Simulation summary

formula  case  theory  remark  result
α-cristobalite SiO2(101) with 4.9 single silanols per nm²  band of the symmetric C-H stretch of CH3 bonded to C (mixed with the antisymmetric C-H stretch of CH3 bonded to N; one mode per cell) at the reacting site before the step O-Hf(NEtMe)(OH)2* + H2O → O-Hf(OH)3* + HNEtMe (earlier: Hf(NEtMe)4 binds at O-H and loses NEtMe as HNEtMe, then H2O replaces the grafted group's NEtMe with OH, releasing HNEtMe (twice)), 1.6 nm² cell  r2SCAN+rVV10  such values missed their lab check in r2SCAN+rVV10  ν̃_harm 3018 cm⁻¹; Morse-corrected vibrational frequency 2889 cm⁻¹
bare ruthenium (0001) substrate  band of the symmetric W-F stretch of F bonded to W (one mode per cell) at the reacting site after the step WF5* → WF4* + F* (earlier: WF6 dissociates at its bond to F), 1.0 nm² cell  r2SCAN+rVV10  such values missed their lab check in r2SCAN+rVV10; the product may have lower forms  ν̃_harm 695 cm⁻¹
amorphous InGaZnO4 surface carrying 6.9 × 10¹⁴ OH/cm²  band of the O-H stretch of weakly hydrogen-bonded OH bonded to In and Zn (one mode per cell) at the reacting site after the step O-H* + O-SiH2(NHtBu)* → (O)2SiH2* + tBuNH2 (earlier: SiH2(NHtBu)2 binds at O-H and loses NHtBu as tBuNH2), 1.2 nm² cell  r2SCAN+rVV10  such values missed their lab check in r2SCAN+rVV10; one small patch, and a learned potential made the glass; the product may have lower forms  ν̃_harm 3719 cm⁻¹; vibrational wavenumber in the harmonic approximation with hydrogen exchanged for deuterium 2708 cm⁻¹
(0001) face of beta-Si3N4 carrying 6.0 NH2 sites and 6.0 NH sites per nm²  band of the antisymmetric C-H stretch of CH3 bonded to N (one mode per cell) at the reacting site after the step N-Hf(NH2)(NEtMe)2* + NH3 → N-Hf(NH2)2(NEtMe)* + HNEtMe (earlier: Hf(NEtMe)4 binds at N-H and loses NEtMe as HNEtMe, then NH3 replaces the grafted group's NEtMe with NH2, releasing HNEtMe), 1.5 nm² cell  r2SCAN+rVV10  such values missed their lab check in r2SCAN+rVV10; the product may have lower forms  ν̃_harm 3079 cm⁻¹; Morse-corrected vibrational frequency 2950 cm⁻¹; vibrational wavenumber in the harmonic approximation with hydrogen exchanged for deuterium 2275 cm⁻¹